Crystal & System & Functional & Remark & Mean bond length ⟨r⟩ of the stretching bonds [Å] & Cartesian IFC between the bonded atoms in the bond direction [eV/Å²] \\
\hline
Si(001)-(2×1):H surface (termination intact outside the sites involved) & band of the Ge-Si stretch of SiH3 bonded to Ge (2 modes per cell) at the reacting site after the step Si2H6(g) → SiH3* + SiH3* (at neighbouring atoms of two dimers in one row (bare Ge and bare Ge)), computational cell 2.4 nm² in area & r²SCAN+rVV10 & the product may have lower forms & 2.377 & 8.5 \\